Computed values

Q: What does r²SCAN+rVV10//rev-vdW-DF2 give for the surface reaction CH₃CH₂CH₂* → CH₃CHCH₂* + H* on the Si-terminated PtSi(011) surface (axes b < a < c) (remark: not checked against measurements)?
A: The surface reaction energy ΔE, each adsorbate in its own cell is -0.32 eV.

Task: estimate the DFT (r2SCAN) result for a freestanding 1.07-nm-thick (0001)-oriented thin film of ruthenium (#194) (5 layers of atoms, upper face decorated with ordered oxygen adatoms at an areal density of 7.9 nm⁻²) (remark: this method missed its lab check on elements' work functions).
Answer: average work function of the top and bottom surfaces 5.38 eV

Task: estimate the r²SCAN on r²SCAN+rVV10 geometries result for a surface O atom (bonded to 3 Ru; 2.4 Å below the surface's top heavy atom; one of 6 alike) of bare RuO₂ (110) substrate.
Answer: ground-state QTAIM charge of O -0.89 e and O Bader charge (core-hole state, incl. hole charge) -0.66 e

Q: What does r²SCAN+rVV10 with HSE06 band edges give for the As interstitial in γ-indium monoselenide (remark: a lower state may be missing)?
A: The ZPL energy for hole capture by the -1 charge state is 0.81 eV, the reorganisation energy λ for hole capture by a centre of charge -1 is 0.29 eV, the mean energy of the phonons coupled to hole capture by a centre of charge -1 is 13 meV, the lower-bound Huang-Rhys factor for capture of a hole by the defect with charge -1 is 21.8, the classical barrier for nonradiative hole capture in charge state -1 is 0.23 eV and the PL band width W(300 K) for hole capture by the -1 state is 0.29 eV.

Task: estimate the DFT (r2SCAN) result for polar orthorhombic ZrO₂ (space group 29) with cation-site Ni at 6.25% and compensating O vacancies on 3.12% of the O sublattice (0 GPa, one Zr₃₀Ni₂O₆₂ quasirandom supercell, spatially uniform +P to −P switching, cross-plane oxygen motion through Pbcm) (remark: not checked against measurements).
Answer: ΔEsw (switching barrier) 150.8 meV per formula unit, energy offset of the reversed-polarization state from the starting state, without dopant migration 28.1 meV per formula unit and spontaneous polarisation along c, taken as half the switched charge 71.3 μC/cm2

Q: What does HSE06 on r²SCAN geometries give for an O atom (bonded to 2 Ga and 1 Zn; 2.68 Å from the defect) at interstitial H (charge -1; as a hydroxyl; nearest metals Ga at 2.3 Å, Ga at 2.4 Å, Ga at 2.7 Å, Zn at 2.7 Å and Zn at 2.7 Å) in a-InGaZnO₄ (remark: such values missed their lab check; a learned potential made the glass; the structure isn't a minimum in HSE06; it may ionize in a larger cell; metals trap two of the electrons, and in HSE06 such forms are almost never as stable as charge +1; includes a lasting rearrangement of the glass)?
A: The NQCC C_Q for ¹⁷O is 4.77 MHz.

Task: estimate the DFT (r2SCAN) result for an ordered substitutional alloy with In occupying 1/16 of the Si sites in silicon (#227) (F-43m Si₁₅In cell, zero net charge, (111)[11-2] shear deformation with all other strains free to relax).
Answer: strain normal to the shear plane at 42% shear strain -1.9 %

Q: What does r²SCAN on r²SCAN+rVV10 geometries give for a surface Al atom (bonded to 6 Ru and 3 Al, and to O of the adsorbate; 0.1 Å above the adsorbate-free surface's top heavy atom) beside intact adsorbed HCHO on bare RuAl (110) substrate (adsorbed at an areal density of 1.00/nm²)?
A: The ground-state QTAIM charge of Al is 1.97 e and the Al Bader charge (core-hole state, incl. hole charge) is 0.80 e.

Q: What does DFT-PBEsol give for monoclinic (P21/c) Hf0.25Zr0.75O2 with Ce on 3.12% of the cation sites (stress-free, one quasi-random Zr24Hf7CeO64 cell)?
A: The short lattice constant of the pseudocubic cell is 5.135 Å, the bpc (apc ≤ bpc ≤ cpc) is 5.213 Å and the long-axis lattice parameter of the pseudocubic cell is 5.301 Å.

Task: estimate the hybrid DFT (HSE06) result for As on Si's site next to interstitial F in α-quartz SiO2 (P3221) (charge -1, spin 1/2, about C1 symmetry, nucleus: O with 2 Si at 1.61 to 1.63 Å, 4.24 Å from the atom with the most spin) (remark: this charge is never the stable one).
Answer: spin-up minus spin-down p occupation in the atom's PAW sphere 0.009 electrons

Q: What does PBE0-D3(BJ)//ωB97X-D3(BJ) give for the pre-reaction complex of the gas-phase addition WO₂Cl₂ + CH₃OH → WO(CH₃O)(OH)Cl₂ (in the singlet electronic state) (remark: not checked against measurements)?
A: The H_rel (298 K, separated reactants as zero) is -47.9 kJ mol⁻¹.

Q: What does r²SCAN+rVV10 give for SiF2 adsorbed on bare TiN(100) (coverage 0.86 per nm², intact)?
A: The E_def(surface) is 0.35 eV, the adsorbate contribution to the deformation energy is 0.43 eV, the interaction energy between the distorted adsorbate and distorted surface is -2.97 eV, the nonlocal dispersion contribution to the adsorption energy is -0.28 eV, the change in zero-point energy upon adsorption is 0.05 eV and the highest-frequency harmonic mode of the adsorbate is 683 cm-1.